DFT results

[r2SCAN+rVV10] costibite CoSbS (110), non-spin-polarized: surface energy γ = 1.0 J m⁻²
[DFT (PBE)] tetragonal Th₃Si₂ (001) [#127]: surface energy γ = 1.5 J m⁻²
[r2SCAN+rVV10] trigonal RbLaPt₄ (0001) [#164]: surface energy γ = 0.6 J m⁻²
[r2SCAN+rVV10] triclinic NiSe₂ (100) [#2], non-spin-polarized: surface energy γ = 0.5 J m⁻²
[r2SCAN meta-GGA] hexagonal ScRhP (101̄1) [#189]: surface energy γ = 1.7 J m⁻²
[r2SCAN meta-GGA] Ni2TaAl [Fm-3m], (110) surface, no spin: surface energy γ = 2.2 J m⁻²
[r2SCAN meta-GGA] tetragonal Ce₃Ta₂N₆ (101) [#139]: surface energy γ = 1.3 J m⁻²
[DFT (PBE)] cubic LuZr₃ (221) [#221] (remark: perhaps lowered by a distortion): surface energy γ = 1.4 J m⁻²
[DFT (PBE)] marcasite-type RuSb₂ (001) [#58]: surface energy γ = 1.1 J m⁻²
[r2SCAN+rVV10] monoclinic ZrSeS (001) [#10]: surface energy γ = 0.3 J m⁻²
[r2SCAN meta-GGA] cubic PtCu (210) [#221]: surface energy γ = 2.0 J m⁻²
[r2SCAN meta-GGA] rhombohedral KCu₄Ge₂ (0001) [#166], another termination (remark: perhaps lowered by a distortion): surface energy γ = 0.6 J m⁻²